Calculated properties

amorphous SiO2 with an OH coverage of 4.1 nm⁻², etch step (*O)2Si(OH)2 + HCl(g) → (*O)SiCl(OH)2 + *OH (HCl breaking the Si-O back bond), site with one Si atom initially bonded to four O atoms (1.60, 1.63, 1.64, 1.64 Å), 1.45 nm² surface cell; rev-vdW-DF2//r²SCAN+rVV10 (remark: not checked against measurements; one patch of a glass that a learned potential made; one site of one small amorphous model; the surface is metastable, as it has a lower form); adsorption energy before reaction (negative if bound) -0.30 eV; reaction energy (from the separated reactants to the product) -0.01 eV; reaction energy (from the separated reactants to the product, at the best site found) -0.13 eV
Si(111), with one F on each top Si atom, etch step (*Si)2SiF2 + H2O(g) → (*Si)SiF2(OH) + *SiH (H2O breaking the Si-Si back bond; once the site has reacted with 1 F2), 1.15 nm² cell; HSE06-D3(BJ)//r²SCAN+rVV10 (remark: not checked against measurements; an adsorbed atom starts beneath the surface); adsorption energy before reaction (negative if bound) -0.28 eV; reaction energy (from the separated reactants to the product, at the best site found) -0.82 eV